Calculated properties

crystal & space group & system & functional & remark & substitution energy [eV] \\
\hline
gray tin (tin) & - & ruthenium at a substitutional site, 1 in 32 & r2SCAN & - & 1.9 \\
tetragonal YRhInGa$_{4}$ & #123 & copper replacing gallium, 1 in 16 & MACE-MPA-0 (machine-learned potential) & - & 0.7 \\
cubic Pt$_{7}$Pd & #225 & silver replacing platinum (next to 12 Pt), 1 in 28 & r2SCAN & - & 0.3 \\
monoclinic CaMgCu & #14 & indium replacing magnesium, 1 in 8 & SevenNet-0 (machine-learned potential) & - & -0.6 \\
triclinic Ag$_{2}$W$_{2}$O$_{7}$ (silver ditungstate) & #2 & molybdenum replacing tungsten (5-fold site), 1 in 8 & vdW-DF2 & doubtful: it includes the strain energy of another functional's geometry & 0.6 \\
tetragonal Y$_{2}$GeMoO$_{8}$ & #82 & gallium replacing germanium, 1 in 4 & PBEsol & - & 2.2 \\
monoclinic ordered Mg$_{0.125}$Cd$_{0.125}$Zn$_{0.75}$O & #6 & nitrogen replacing oxygen (site 5 of 8), 1 in 16 & PBEsol & - & 4.6 \\
monoclinic ordered Hg$_{0.75}$Zn$_{0.25}$Se$_{0.5}$Te$_{0.5}$ & #6 & iodine replacing tellurium (next to 4 Hg), 1 in 8 & HSE06 & doubtful: it includes the strain energy of another functional's geometry & -0.1 \\
MgLaAgIn & F-43m & Sn substituting for In, 1 in 8 & PET-OMat-S (machine-learned potential) & - & -0.4 \\
tetragonal LaIrSiN & #129 & carbon replacing nitrogen, 1 in 8 & MACE-MPA-0 (machine-learned potential) & - & 2.4 \\
tetragonal Mg$_{2}$AgInS$_{4}$ & #121 & gallium replacing magnesium, 1 in 10 & PET-OMat-S (machine-learned potential) & - & 1.8 \\
tetragonal Ca$_{2}$Pd$_{4}$ZnGe$_{3}$ & #115 & silver replacing palladium (site 1 of 3), 1 in 16 & PET-OMAD-S (machine-learned potential) & - & 1.1 \\